Computed values

formula & case & functional & remark & result \\
\hline
orthorhombic antipolar Hf$_{0.5}$Zr$_{0.5}$O$_2$ (space group No. 61, Pbca) containing calcium on 6.25% and niobium on 12.5% of its cation sites & stress-free, one quasi-random Hf13Zr13Nb4Ca2O64 cell & r²SCAN+rVV10 & - & effective CN of Nb 6.4; average length of bonds to Nb 2.043 Å; effective CN of Hf 6.8; average length of bonds to Hf 2.133 Å; effective CN of Zr 6.7; average length of bonds to Zr 2.144 Å \\
antipolar orthorhombic (Pbca) Hf0.5Zr0.5O2 with Gd on 12.5% of the cation sites and Nb on 12.5% of the cation sites & stress-free, one quasi-random Hf12Zr12Gd4Nb4O64 cell & r²SCAN+rVV10 & - & effective CN of Nb 6.5; average length of bonds to Nb 2.047 Å; effective CN of O 3.3; average length of bonds to O 2.136 Å \\
Nb,N-codoped monoclinic ZrO$_2$ (P21/c) with Nb on 3.12% of cation sites and N on 1.56% of anion sites & stress-free, one quasi-random Zr31NbO63N cell & r²SCAN+rVV10 & - & effective CN of Nb 6.3; average length of bonds to Nb 2.058 Å; effective CN of Zr 6.7; average length of bonds to Zr 2.142 Å; effective CN of O 3.4; average length of bonds to O 2.140 Å \\
orthorhombic antipolar Hf$_{0.5}$Zr$_{0.5}$O$_2$ (space group No. 61, Pbca) containing scandium on 12.5% and niobium on 12.5% of its cation sites & stress-free, one quasi-random Hf12Zr12Sc4Nb4O64 cell & r²SCAN+rVV10 & - & effective CN of Nb 6.6; average length of bonds to Nb 2.047 Å; effective CN of O 3.4; average length of bonds to O 2.123 Å \\
perovskite (SrTiO$_3$)_4 cell with Mg occupying 1 and Nb occupying 2 of the Ti positions & lowest arrangement found, stress-free, space group P1 & r²SCAN+rVV10 & not checked against measurements & effective coordination number (ECN) of niobium 5.8; largest deviation of Nb from its ideal lattice site 0.10 Å; mean Ti–X distance (X = bonded atom) 1.952 Å; shortest nearest-neighbour bond length at Ti sites 1.892 Å; effective coordination number (ECN) of titanium 5.8; largest deviation of Ti from its ideal lattice site 0.11 Å \\
nonpolar orthorhombic Pbcn HfO$_2$ co-doped with 12.5% Nb on the cation sublattice and 6.25% N on the anion sublattice & stress-free, one quasi-random Hf28Nb4O60N4 cell & r²SCAN+rVV10 & - & effective CN of Nb 5.2; average length of bonds to Nb 1.991 Å; effective CN of Hf 5.8; average length of bonds to Hf 2.082 Å; effective CN of O 2.9; average length of bonds to O 2.076 Å \\
non-polar orthorhombic (Pbcn) Hf0.5Zr0.5O2 with Ga on 12.5% of the cation sites and Nb on 12.5% of the cation sites & stress-free, one quasi-random Hf12Zr12Ga4Nb4O64 cell & r²SCAN+rVV10 & - & effective CN of Nb 5.5; average length of bonds to Nb 1.976 Å; effective CN of O 2.8; average length of bonds to O 2.054 Å \\
cation-codoped polar orthorhombic Hf$_{0.5}$Zr$_{0.5}$O$_2$ containing Y (12.5% of cation sites) and Nb (12.5% of cation sites) & stress-free, one quasi-random Hf12Zr12Y4Nb4O64 cell & r²SCAN+rVV10 & - & effective CN of Nb 6.3; average length of bonds to Nb 2.036 Å; effective CN of O 3.3; average length of bonds to O 2.130 Å \\
m-phase ZrO$_2$ (P21/c) containing magnesium at 3.12% and niobium at 6.25% of all cations & stress-free, one quasi-random Zr29Nb2MgO64 cell & r²SCAN+rVV10 & - & effective CN of Nb 6.5; average length of bonds to Nb 2.046 Å; effective CN of Zr 6.7; average length of bonds to Zr 2.139 Å; effective CN of Mg 6.3; average length of bonds to Mg 2.163 Å \\
monoclinic (P21/c) Hf0.5Zr0.5O2 with In on 12.5% of the cation sites and Nb on 12.5% of the cation sites & stress-free, one quasi-random Hf12Zr12In4Nb4O64 cell & r²SCAN+rVV10 & - & effective CN of Nb 6.4; average length of bonds to Nb 2.039 Å; effective CN of O 3.4; average length of bonds to O 2.124 Å \\
tetragonal P42/nmc Hf$_{0.5}$Zr$_{0.5}$O$_2$ co-doped with Nb on 6.25% of cation sites and N on 3.12% of anion sites & stress-free, one quasi-random Hf15Zr15Nb2O62N2 cell & r²SCAN+rVV10 & - & effective CN of Nb 4.4; average length of bonds to Nb 1.945 Å; effective CN of Hf 6.5; average length of bonds to Hf 2.134 Å; effective CN of Zr 6.7; average length of bonds to Zr 2.154 Å \\
AgNbO$_3$ perovskite & stress-free, space group P21/c & r²SCAN+rVV10 & not checked against measurements & effective coordination number (ECN) of niobium 5.5; largest deviation of Nb from its ideal lattice site 0.20 Å; largest deviation of O from its ideal lattice site 0.38 Å \\